Simulation summary

| Crystal | Case | Method | Remark | Quadrupole coupling C_Q of ¹⁷O [MHz] | Field-gradient asymmetry η |
|---|---|---|---|---|---|
| low-density amorphous InGaZnO<sub>4</sub> (5.53 g/cm³) | O atom (of a hydroxyl; neighbours Ga at 1.98 Å (which has 5 O), Zn at 2.04 Å (5 O), Ga at 2.26 Å (5 O); H at 0.967 Å; 0.97 Å from the defect) at interstitial H (charge +1; as a hydroxyl; nearest metals Zn at 2.4 Å, Ga at 2.6 Å, Ga at 2.6 Å, In at 3.1 Å and Zn at 3.2 Å) | DFT-r2SCAN | such values missed their lab check; a learned potential made the glass | -6.29 | 0.53 |